Y2Au4Ga3Al (P-4m2)
functional: r2SCAN meta-GGA
Im ε_inter at ħω = 3 eV: 10
Im ε_inter at ħω = 5 eV: 6.9

tetragonal AlGa3Rh4Y2 (P-4m2)
functional: r2SCAN meta-GGA
Im ε_inter at ħω = 3 eV: 9.8
Im ε_inter at ħω = 5 eV: 5.7

orthorhombic Bi2Zr3Sb (Cmcm)
functional: r2SCAN+rVV10
Im ε_inter at ħω = 0.5 eV: 31
Im ε_inter at ħω = 0.75 eV: 28
Im ε_inter at ħω = 1 eV: 28
Im ε_inter at ħω = 1.25 eV: 25
Im ε_inter at ħω = 1.5 eV: 26
Im ε_inter at ħω = 2 eV: 21

rhombohedral SnAlAu4Cu2 (R-3m)
functional: r2SCAN meta-GGA
Im ε_inter at ħω = 0.5 eV: 64
Im ε_inter at ħω = 0.75 eV: 40
Im ε_inter at ħω = 1 eV: 29
Im ε_inter at ħω = 1.25 eV: 26
Im ε_inter at ħω = 1.5 eV: 24
Im ε_inter at ħω = 2 eV: 17